Calculated properties

Compound  Space group  System  Theory  Remark  Result
CoPt9Pd2  P4/mmm  Ni substituting for Co, 1 in 4  PBEsol  not the ground state  density of states within about 0.4 eV of the Fermi level 1.416 states/eV per atom; spin polarisation near the Fermi level -14.31 %; largest spin moment on one atom 2.111 μB
hafnium zirconium carbide Hf<sub>2</sub>Zr<sub>2</sub>C<sub>3</sub>  P-1  C-site N (next to 3 Hf and 3 Zr), on 1 of 12 sublattice sites  vdW-DF3-opt1  -  density of states within about 0.4 eV of the Fermi level 0.350 states/eV per atom